Computed values

Sb2STe2, 2D slab / GGA-PBEsol (remark: doubtful) / electron affinity (EA): 4.89 eV
SnO, 2D slab, uniaxial Δa/a0 = +1%, with a the shortest lattice vector / MS2 / electron affinity (EA): 2.59 eV
WMoSe4, 2D slab, in-plane strain: +1%, biaxial / GGA-PBE / electron affinity (EA): 3.91 eV
PtTe2, sheet / GGA-PBE / electron affinity (EA): 4.03 eV